Computed values

Crystal; System; Functional; Remark; Ruthenium 3d5/2 electron binding energy below the Fermi level after calibration against a single experimental peak [eV]; Ru 3d5/2 binding energy shift relative to the substrate peak [eV]; ΔBE_initial(Ru 3d5/2) vs. substrate peak [eV]; Ru 3d5/2 XPS shift due to final-state effects, measured from the substrate's own peak [eV]
uncovered (0001) face of ruthenium; "surface Ru atom (bonded to 9 Ru, and to S of the adsorbate; level with the adsorbate-free surface's top heavy atom; one of 2 alike) beside intact adsorbed SF4, coverage = 0.99/nm2"; r2SCAN ΔSCF on r2SCAN+rVV10 geometries; "its lab check passed, but had no case like this; at best metastable, as a reacted form is lower"; 279.61; -0.38; -0.38; 0.00